Compound & Symmetry & Theory & Remark & Magnetization M [μB/atom] \\
\hline
ThNiPb & F4̄3m, #216 & r2SCAN & - & 0.00 \\
MnTi₂O₅ & Cmcm, #63 & r2SCAN+U & - & 0.00 \\
Er₂Fe₃Ga & R3̄m, #166 & r2SCAN & 4f moments left out & 0.00 \\
In₂TeS₂ & R3m, #160 & r2SCAN+rVV10 & - & 0.00 \\
Mn₆CoRu & Cmmm, #65 & r2SCAN & - & 1.11 \\
ScTiCo₂ & Fm3̄m, #225 & r2SCAN & - & 0.27 \\
Ca2SbH & Cmcm & r2SCAN & - & 0.00 \\
Ca3Ge & Pm-3m & r2SCAN & - & 0.00 \\
InAlTe₃ & Cm, #8 & r2SCAN+rVV10 & - & 0.00 \\
Ca₂FeAlO₅ & Ima2, #46 & r2SCAN+U & - & 0.00 \\
testibiopalladite (PdSbTe) & - & r2SCAN & - & 0.00 \\
AlTi₄Se₄S₄ & F4̄3m, #216 & r2SCAN & - & 0.00 \\